Formula & Space group & System & Method & Remark & Result \\
\hline
non-crystalline In-Ga oxide of metal composition In:Ga = 3:1 & - & In atom (bonded to 5 O; 3.64 Å from the defect) at interstitial H (charge +1; as a hydroxyl; nearest metals Ga at 2.2 Å, In at 2.6 Å, In at 2.6 Å, In at 2.7 Å and In at 2.7 Å) & HSE06 on r²SCAN geometries & such values missed their lab check, which had only other elements; a learned potential made the glass & QCC C_Q for In-115 142 MHz \\
HCHO* → HCO* + H* on Cp-precovered Ru(0001) (1.9 Cp/nm²) & - & A = 1.59 nm² & harmonic transition-state theory on optB88-vdW//rev-vdW-DF2 & the same calculation in rev-vdW-DF2 missed its lab check on clean surfaces' barriers; any barrier to entering the layer is left out; may be too fast, as any rise to the separated fragments isn't counted; a reactant or product has no intact minimum & log10 of the reactive sticking probability at 300 °C, assuming no blocking by the layer 0.0 \\
SiH3SiH2_ad on the Si termination of tetragonal MoSi2(112) already bearing Br adatoms at an areal density of 6.5 nm⁻² & - & A = 1.24 nm² & RPBE//rev-vdW-DF2 & the same calculation in rev-vdW-DF2 missed its lab check on clean surfaces; the surface itself rearranges; the layer rearranges into a higher form than its reference, and a lower one may exist; the layer has a lower arrangement that the search missed & formation energy relative to SiH4(g) and H2(g) 1.10 eV; adsorption energy penalty vs. the clean surface (positive = weaker binding) 1.47 eV \\
zinc blende GaN co-doped with 12.5% Li and 25% Si on the cation sites & - & fully relaxed, single Ga30Si12Li6N48 SQS & r²SCAN+rVV10 & - & effective coordination number of N 3.6; mean bond distance of N to its bonded neighbours 1.871 angstrom \\
one Na adatom on adsorbate-free anatase TiO2(101) & - & - & transition-state theory on PBEsol with r²SCAN+rVV10's prefactor & the same calculation in r2SCAN+rVV10 missed its lab check on barriers & jump rate per path in the next-easiest direction after the easiest at 25 °C 0.00032 s⁻¹; jump rate per path in the next-easiest direction after the easiest at 100 °C 0.64 s⁻¹; jump rate per path in the next-easiest direction after the easiest at 250 °C 3600 s⁻¹; jump rate per path in the next-easiest direction after the easiest at 400 °C 440000 s⁻¹ \\
*AlH(CH3)2 → *AlH(CH3) + *CH3 on RhAl(110) (Al/Rh-terminated, Rh precoverage 15.8 nm⁻²) & - & A = 1.01 nm² & harmonic transition-state theory on RPBE//rev-vdW-DF2 & a bond is so stretched that an adsorbate may be little more than its pieces; a pose with a barely broken bond is lower; an adsorbed state may be short-lived; the barrier may be far too high, as the top wasn't joined to the reactant; no saddle, as the path falls straight to the products & base-10 logarithm of the per-site reverse rate constant in s⁻¹ at 300 °C and unit coverages 6.5 \\
a bilayer of α-In2Se3-type In2Te3 (fourfold side down) in AbBcA CaAbC stacking & - & sites lettered from the bottom, anions in capitals & HSE06-D3(BJ) on r²SCAN+rVV10 geometries & not checked against measurements; a layer's own planes slip at some shifts, so it may keep its form only by symmetry & change in electrostatic potential from the bottom vacuum to the top vacuum -1985.6 mV \\
amorphous Al2O3/amorphous In3GaZn2O8 heterostructure & - & Ga atom (bonded to 4 O at 1.86 to 1.89 Å; 2.9 Å from the defect's centre; 1.2 Å into the amorphous In3GaZn2O8 from the interface) at an O vacancy (charge +2; 1.1 Å into the amorphous In3GaZn2O8 from the interface) in a stack & HSE06 ΔSCF & atoms' shifts narrowly missed their lab check; one small model of the interface; includes a wider rearrangement of the stack & ΔBE (Ga 2p, same atom, with defect minus without) 0.69 eV \\
a-InGaZnO (In:Ga:Zn = 1:1:2) & - & In atom (bonded to 5 O; 3.58 Å from the defect) at interstitial H (charge -1; as H on metal; nearest metals Zn at 1.6 Å, Ga at 1.7 Å, Ga at 3.5 Å, In at 3.5 Å and In at 3.6 Å) & LAK on r²SCAN geometries & such values missed their lab check, which had only other elements; a learned potential made the glass; usually not the lowest form at this charge & QCC C_Q for In-115 199 MHz \\
wurtzite zinc oxide & P6_3mc, hexagonal & complex of an Ag dopant on a Zn site and a N dopant on an O site, charge -1, spin 1/2, about C3v symmetry, nucleus: Zn with 4 O at 1.97 to 2.01 Å, 2.96 Å from the atom with the most spin & HSE06 & - & C_Q(⁶⁷Zn) 6.97 MHz; η_EFG 0.00; Voronoi atomic spin population ρ 0.004 electrons; s contribution to the site's PAW-sphere spin magnetisation -0.001 electrons; p-projected spin magnetization within the atom's PAW sphere -0.001 electrons; d contribution to the site's PAW-sphere spin magnetisation 0.002 electrons \\
Pt substituted at the Ni position in non-crystalline Ni60Nb40 & - & unweighted average over sites & r2SCAN & not checked against measurements; a learned potential made the glass; only 2 sites gave a value; sites were chosen for an easy hop of the host's atom & attractive interaction energy with a neighbouring Ni vacancy (negative if repulsive) 0.21 eV; E_m into a neighbouring V_Ni 0.38 eV \\
the gas-phase protolysis WO2(NH2)Cl + NH3 → WO2(NH2)2 + HCl & - & - & ωB97M-V//ωB97X-D3(BJ) & - & Eckart κ(T) for the highest transition state at T = 100 °C 1.2; Eckart κ(T) for the highest transition state at T = 200 °C 1.1; Eckart κ(T) for the highest transition state at T = 300 °C 1.1; Eckart κ(T) for the highest transition state at T = 400 °C 1.1 \\
Si-Ge oxidation reaction of Si(GeH3)(SiH3)(OH)-GeH3 (a molecular model of SiGe) with aqueous peroxyacetic acid & - & explicit solvation by 3 extra waters, 1 molar etchant, oxidation in more than one elementary step & r²SCAN-D4/SMD//B3LYP-D4 & this method missed its lab check & G(reactant complex) − G(separated reactants) at 25 °C 18.7 kJ mol⁻¹; ΔG(separated reactants → TS1) for Si-O formation with 2 H transfers at 25 °C 63.6 kJ mol⁻¹; ΔG of the adduct intermediate with respect to the separate reactants at 25 °C 55.9 kJ mol⁻¹; ΔG‡ of TS2 measured from the separated reactants at 25 °C (Ge–O formation with Si–Ge and O–O scission) 48.2 kJ mol⁻¹ \\
amorphous Ga2O3 & - & O atom (bonded to 3 Ga; 2.67 Å from the defect) at an O vacancy with one H 2.4 Å away (charge -1; as H on metal; the missing O was bonded to 4 Ga; the metals nearest to the vacant site are Ga at 1.2 Å, Ga at 1.5 Å, Ga at 3.2 Å, Ga at 3.4 Å and Ga at 3.4 Å) & r2SCAN & such values missed their lab check; a learned potential made the glass; metals trap two of the electrons & ¹⁷O NMR quadrupolar coupling parameter C_Q 7.40 MHz; quadrupolar asymmetry 0.14 \\
AlN(10-10) with NH2 and H coadsorbed one per site on all first-layer Al and N atoms respectively & - & band of the antisymmetric Si-C stretch of CH3 bonded to Si (mixed with the rock of CH3 bonded to Si; 2 modes per cell) at the reacting site after the step N-H* + SiMe3(NMe2) → N-SiMe3* + HNMe2, simulation cell of 0.9 nm² & rev-vdW-DF2 & the product may have lower forms & intensity-weighted harmonic frequency ΣI_iω_i/ΣI_i 665 1/cm \\
a 2-atom Sn cluster on bare C54-TiSi2(001) & - & lowest form found, unreacted with the surface & r²SCAN+rVV10 & this method missed its lab check; the thin slab distorts; the surface is metastable, as it has a lower form & energy gain per atom on clustering of isolated adatoms (positive if clustering is favorable) -0.08 eV; ΔE for detaching one adatom to infinite separation on the surface -0.15 eV; E_bind per atom, free-atom reference (positive = stable) 4.03 eV \\
non-crystalline Ga-Zn oxide of metal composition Ga:Zn = 5:1 & - & O atom (bonded to 3 Ga; 2.73 Å from the defect) at an O vacancy with one H 2.0 Å away (charge -1; as H on metal; the missing O was bonded to 3 Ga; the metals nearest to the vacant site are Ga at 1.2 Å, Ga at 1.5 Å, Ga at 2.9 Å, Ga at 3.3 Å and Ga at 3.5 Å) & r2SCAN & such values missed their lab check; a learned potential made the glass; metals trap two of the electrons; includes a lasting rearrangement of the glass & ¹⁷O NMR quadrupolar coupling parameter C_Q 5.94 MHz; quadrupolar asymmetry 0.27 \\
monoclinic zirconium dioxide & P2_1/c, monoclinic & complex of an Al dopant on a Zr site and a Ta dopant on a Zr site, charge -1, spin 1/2, about C1 symmetry, nucleus: Al with 6 O at 1.86 to 2.12 Å, part of the defect, 3.77 Å from the atom with the most spin & PBEsol on HSE06 geometries & - & e²qQ/h of ²⁷Al -3.15 MHz; Voronoi atomic spin population ρ 0.001 electrons \\
scandium trialuminide & Pm-3m, cubic & L1_2 structure, under hydrostatic tension & RPBE & not checked against measurements; in r2SCAN an instability sets in before the peak & σ_ideal in hydrostatic tension (true stress, first peak) 13.4 GPa; average linear strain (engineering) at peak stress 16 % \\
sapphire (aluminum oxide) & - & complex of an Y dopant on an Al site and an O vacancy defect, total magnetic moment 0 μB for q = +2 and 1 μB for q = +1, metastable configuration at q = +1 & HSE06 & such barriers missed their lab check, and real ones can be far lower & classical activation energy for electron capture at charge +2, from the CC diagram 1.73 eV; Marcus-theory energy barrier to electron capture, initial charge +2 1.44 eV; height of the crossing point above the initial-state minimum in the configuration coordinate diagram, hole capture at q = +1 1.02 eV; hole capture barrier from Marcus theory (initial charge state +1) 0.91 eV \\
the reaction Rh(Me-amd)(CO)2* → Rh(CO)2* + Me-amd* on Rh(111) precovered with 7.6 CO per nm² & - & 1.57 nm² cell, Me-amd: N,N'-dimethylacetamidinate & harmonic transition-state theory on rev-vdW-DF2 & this method missed its lab check on clean surfaces' barriers; any barrier to entering the layer is left out; may be too fast, as any rise to the separated fragments isn't counted & log10 of the reactive sticking probability at 300 °C, assuming no blocking by the layer 0.0 \\
initial TS of Zn–Se bond oxidation in Zn(OH)(H2O)2–SeH (ZnSe cluster model) by Br2 in aqueous solution & - & 3 further explicit waters, etchant at 1 mol/L, multistep oxidation; at this point: Se-Br forms & ωB97M-V/SMD//B3LYP-D4 & - & Wiberg bond index (WBI) for the Zn-Se bond to the departing group 0.37; q_IAO(central Zn) 1.46 e; IAO partial charge of the leaving selenium atom -0.79 e \\
second transition state in the aqueous cleavage of the Ge-O bond of Ge(GeH3)2(OH)-OGeH3 (a cluster model of germanium's native oxide) by F⁻ & - & 3 further explicit waters, etchant at 1 mol/L, associative path; at this point: Ge-O breaks and H transfer & B3LYP-D4/C-PCM & - & interatomic distance r(Ge-O) for the bond to the departing group 2.271 angstrom; imaginary frequency (absolute value) 199 1/cm \\
reaction Mo(PhMe)2* + O* → Mo(PhMe)* + cyclo[C(CH3)(O)CHCHCHCHCH]* on Mo(110) & - & - & harmonic transition-state theory on RPBE//rev-vdW-DF2 & an adsorbate's ring lies on the surface, and has nearly left its metal; the path may rise further; only an estimate, as no saddle converged & base-10 logarithm of the per-site reverse rate constant in s⁻¹ at 300 °C and unit coverages -0.1 \\
cubic indium phosphide & F-43m, cubic & complex of P on the In site and P on the In site, charge 0, C1 symmetry, local vibrational mode: the 13th highest of 15 found about its light atoms, in a phonon gap & r2SCAN & its lab check passed, but had no case like this; further local modes may be missing & harm. freq. 204 1/cm \\
interstitial O near the interfaces of Hf0.5Zr0.5O2 over SiO2 on Si(001) & - & 0.6 Å into the Si from interface 1, the upper (001) face of Si against SiO2, bonded to 2 Si at charge 0 & TASK & one site in one model; shallow levels aren't counted; the defect moves or rebonds away from this site & charge state of lowest formation energy over the whole Si band gap 0.00 e \\
initially clean W(110) after adsorption of 3.5 S atoms per nm² & - & reaction S(g) → S(surface), cell area 0.85 nm² & rev-vdW-DF2//r²SCAN+rVV10 & r2SCAN+rVV10 missed its lab check & average reaction energy from zero to this coverage -6.39 eV \\
(-111) face of bare monoclinic HfO2 & - & ordered monolayer of the carboxylic acid C7HF5O2 (R-COOH → RCOO* + H*, R = pentafluorophenyl, H* on a surface anion), 2.29 molecules/nm², 1 per cell & rev-vdW-DF2 & this kind of calculation missed its lab check; such tilts were far too large & chain tilt with respect to the substrate normal 16 deg \\
the reaction CH3CH(CH3)NCC* → CH3CH(CH3)N* + C2* on Co/Si-terminated CoSi2(110) & - & - & optB88-vdW//rev-vdW-DF2 & not checked against measurements & reaction energy relative to isolated adsorbed species, without coadsorbate interactions -0.42 eV \\
CH2CH* → CH2C* + H* on Ir(100) & - & - & optB88-vdW//rev-vdW-DF2 & the same calculation in rev-vdW-DF2 missed its lab check & transition-state energy relative to the adsorbed reactant 0.80 eV \\
one Cl2 molecule on suspended monolayer 1H-MoS2 with a vacancy of one Mo atom and all six S atoms bonded to it & - & chemisorbed in dissociated form & rev-vdW-DF2 on r²SCAN+rVV10 geometries & one such state, which may not be the lowest & total spin moment M_s 0.00 μ_B; magnitude of the largest atomic moment opposing the main one, in its PAW sphere 0.15 μ_B; max. local moment magnitude (PAW sphere) 0.19 μ_B \\
amorphous In-Ga-Zn oxide (In:Ga:Zn = 3:1:2) & - & metal atom (of those within 4 Å) whose 1s level changes most at interstitial H (charge +1) & LAK on r²SCAN geometries & such values missed their lab check; a learned potential made the glass; some sites aren't minima in HSE06; some sites include a lasting rearrangement of the glass & average magnitude of C_Q(⁷¹Ga) over 7 such Ga sites 17.0 MHz; magnitude of the weakest ⁷¹Ga NMR quadrupolar coupling C_Q among 7 such Ga sites 8.3 MHz; highest gallium-71 quadrupolar coupling magnitude C_Q across 7 sites where the atom is gallium 26.9 MHz; ⁷¹Ga NMR C_Q magnitude spread (1σ, 7 sites where that atom is Ga) 6.8 MHz; average magnitude of ⁷¹Ga C_Q in GaO_4 environments (4 sites) 16.2 MHz; average magnitude of ⁷¹Ga C_Q in GaO_5 environments (3 sites) 18.0 MHz \\